DFT (r2SCAN) gives Sb substituting for Ge in MgAg2GeS4 in Pmn21 (1 in 4) a substitution energy E_sub of 1.6 eV.

DFT (LDA) gives β-RbCrCl3 (remark: not the ground state) a magnetic moment per atom of 0.8 Bohr magnetons per atom.

DFT (LDA) predicts that a neutral Na self-interstitial in ordered Cs0.5Rb0.5NaSe in P4mm (24-atom cell, from the pure elements) (remark: doubtful: it includes the strain energy of another functional's geometry) has a ΔEf of 1.4 eV.

DFT (r2SCAN) gives Mn6BGe2 in P-62m a heat of formation of -0.2 eV atom⁻¹.

DFT (LDA) predicts that the (110) surface plane of RbUAuTe3 in Cmcm (12.5 Å film) has a mean density of states in a window of roughly ±0.2 eV centred on EF of 1.638 states/eV per atom, a spin polarization near EF of 100 % and a largest atomic spin magnetic moment of 2.061 μ_B.

PBEsol+SOC gives a neutral Al vacancy defect (12-fold site) in UFe4Al8 in C2/m (26-atom cell) (remark: doubtful) a mean density of states in a window of roughly ±0.4 eV centred on EF of 0.948 states/eV per atom, a net spin magnetization integrated over the cell of 7.758 μ_B, a largest atomic spin magnetic moment of 1.489 μ_B and a largest magnitude of the atomic orbital moment μL of 1.627 μ_B.

hybrid DFT (HSE06) predicts that a (010)-oriented film of TiNb3Ga2 (about 13 Å thick (on the ordered crystal's own axes), with In for the outermost Ga) has a mean density of states in a window of roughly ±0.2 eV centred on EF of 0.658 states/eV per atom.

SCAN predicts that a neutral Ti interstitial in Ti4P3 in I-43d (28-atom cell, P-rich) (remark: doubtful: it includes the strain energy of another functional's geometry) has a ΔEf of 6.3 eV.

hybrid DFT (HSE06) predicts that the (10-10) surface plane of Ta2Mn3Si in P63/mmc (4.2 Å film) (remark: doubtful: it includes the strain energy of another functional's geometry) has a surface energy σ of 2.6 J/m².

DFT (r2SCAN) predicts that the (001) surface plane of cristobalite-type germania in P41212 (10.8 Å film) has an avg. NN distance rNN of 1.722 Å, a z_max − z_min of the slab's atomic positions of 9.979 Å and a shortest interatomic distance d_min of 1.629 Å.

WC gives Co2GaGe2 in P-3m1 a mean density of states in a window of roughly ±0.2 eV centred on EF of 0.340 states/eV per atom.

DFT (r2SCAN) gives RbSrCl3 in Pnma a calculated VBM–CBM gap of 6.1 eV.

rVV10 gives SrAg2SiSSe3 in P1 a calculated HOMO-LUMO gap of 0.102 eV.

DFT (LDA) predicts that a neutral Ge vacancy defect (site 2 of 5) in Ti4GaGe7 in C2 (48-atom cell, from the pure elements) (remark: doubtful: it includes the strain energy of another functional's geometry) has a ΔEf of 1.4 eV.

DFT (LDA) gives Ta2ZnBr6 in C2/m a calculated VBM–CBM gap of 0.0 eV.

hybrid DFT (HSE06) predicts that C substituting for As in CuGeAsTe in R3m (1 in 7) has a mean density of states in a window of roughly ±0.4 eV centred on EF of 0.202 states/eV per atom.

hybrid DFT (HSE06) predicts that MgBeSn2P4 in I-4 has an elastic tensor component C44 of 52.17 GPa, a Poisson's ratio (Voigt–Reuss–Hill average) of 0.263, a polycrystalline longitudinal sound velocity of 5.823 km/s, a polycrystalline transverse sound velocity of 3.300 km/s and a θD from the mean sound velocity of 389.3 K.

DFT (PBEsol) gives the (100) surface of Ru3RhAl4 in I4/mmm (8.4 Å film) a mean density of states in a window of roughly ±0.2 eV centred on EF of 0.768 states/eV per atom.

DFT (r2SCAN) predicts that the (001) surface plane of Ca2W2N5 in C2/m (11.4 Å film) has a surface energy σ of 0.8 J/m².

optB88-vdW gives a substitutional Pb impurity at the Al site in γ′-Pt3Al (1 in 8) a mean density of states in a window of roughly ±0.4 eV centred on EF of 0.604 states/eV per atom.

PBEsol+DMFT predicts that ordered Ta0.5Nb1.5TiPt in C2 has a calculated VBM–CBM gap of 0.0 eV.

DFT (PBEsol) predicts that AuAlS2 in R-3m has a heat of formation of -0.8 eV atom⁻¹.

DD-RSH-CAM gives Cu2HgBr3I in P1 a calculated width of the largest electronic gap close to EF of 2.502 eV and a calculated HOMO-LUMO gap of 2.502 eV.

hybrid DFT (HSE06) gives a substitutional Sb impurity at the Si site in Sc2AlSi2 in C2/m (1 in 12) a substitution energy E_sub of 0.7 eV.

DFT (PBEsol) gives CsLaTe2 in P63/mmc a Hill shear modulus of 14.14 GPa, an aggregate Young's modulus Y (VRH) of 36.01 GPa, an elastic tensor component C11 of 42.45 GPa and an elastic tensor component C12 of 17.73 GPa.

DFT (r2SCAN) predicts that the (0001) surface plane of tysonite-type bismuth fluoride (10.7 Å film) has a VBM depth below vacuum of 8.5 eV.

MS-PBEl gives a neutral O vacancy (6-fold site) in BaTa2O6 in P4/mmm (36-atom cell, from the pure elements) (remark: doubtful: it includes the strain energy of another functional's geometry) a ΔEf of 5.5 eV.

DFT (r2SCAN) gives Rh substituting for Si (6-fold site) in Pt2Si3 in P63/mmc (1 in 18) a substitution energy E_sub of 0.4 eV.

SevenNet-0 (machine-learned potential) predicts that ordered SrNiSn0.5Si1.5 in Cm has a polycrystalline transverse sound velocity of 1.959 km/s and a θD from the mean sound velocity of 242.1 K.

PET-MAD-S 1.6 (machine-learned potential) gives V2SiN2S2 in P-6m2 an atomic volume of 11 Å^3/atom.

WC predicts that the (110) surface of Ti2Mo2Ru in I4/mmm (4.4 Å film) (remark: doubtful: it includes the strain energy of another functional's geometry) has a surface energy σ of 2.8 J/m².

DFT (PBEsol) gives a substitutional Mn impurity at the Mo site in Ta5Mo in P-3m1 (1 in 6) a mean density of states in a window of roughly ±0.4 eV centred on EF of 1.092 states/eV per atom.